{"compound": "amorphous In-Ga-O with In:Ga = 2:1", "system": "In atom (bonded to 6 O; 3.86 Å from the defect) at an O vacancy holding one H (charge +1; as H on metal; the missing O was bonded to 1 In and 2 Ga; nearest metals Ga at 1.9 Å, Ga at 2.5 Å, In at 2.6 Å, In at 2.9 Å and Ga at 3.6 Å)", "method": "LAK on r2SCAN geometries", "remark": "such values missed their lab check, which had only other elements; a learned potential made the glass; the sign means little, as η is near 1", "quadrupole coupling C_Q of ¹¹⁵In [MHz]": 169}
{"compound": "amorphous In-Zn-O with In:Zn = 2:1", "system": "In atom (bonded to 5 O; 3.92 Å from the defect) at an O vacancy (charge 0; the missing O was bonded to 4 In; nearest metals In at 2.0 Å, In at 2.0 Å, In at 2.5 Å, In at 2.6 Å and In at 3.3 Å)", "method": "r²SCAN", "remark": "such values missed their lab check, which had only other elements; a learned potential made the glass; it may ionize in a larger cell; includes a lasting rearrangement of the glass", "quadrupole coupling C_Q of ¹¹⁵In [MHz]": -230, "field-gradient asymmetry η": 0.28}